Nb2Pd9Zn in P4/mmm / r2SCAN / real part ε1 of the complex permittivity for 633 nm light 5.9 / ε″(633 nm) 43